Compound, Method, Remark, 0 K thermochemical threshold energy [eV]
the gas-phase ion-pair formation e⁻ + GaH2I → GaHI⁺ + H⁻ + e⁻, PBE0-D3(BJ)//ωB97X-D3(BJ), not checked against measurements, 9.74
the gas-phase dissociative ionization e⁻ + PdCp(OH) → Pd(OH) + Cp⁺ + 2 e⁻, B2GP-PLYP-D3(BJ)//ωB97X-D3(BJ), not checked against measurements; a ground state's spin is unsure, 10.57
the gas-phase dissociative ionization e⁻ + PHF → PF + H⁺ + 2 e⁻, B2GP-PLYP-D3(BJ)//ωB97X-D3(BJ), not checked against measurements, 16.57
formation of the ReOCl₂⁺/Cl⁻ ion pair in electron collisions with free ReOCl₃ molecules, B2GP-PLYP-D3(BJ)//ωB97X-D3(BJ), not checked against measurements; a ground state's spin is unsure, 8.71